Calculated properties

crystal, symmetry, theory, remark, energy of mixing from CuAl2O4 and ZnAl2O4 in the I41/amd structure [meV/atom]
ZnCuAl4O8, F-43m, r²SCAN, doubtful: it includes the strain energy of another functional's geometry, 2.655